Simulation summary

a-InGaZnO<sub>4</sub> cooled at a rate of 3 × 10¹² K/s, In atom (bonded to 6 O at 2.08 to 2.41 Å), defect-free quenched configuration #5 by r²SCAN (remark: such values missed their lab check, which had only other elements; a learned potential made the glass) -> quadrupole coupling C_Q of ¹¹⁵In 240 MHz, field-gradient asymmetry η 0.60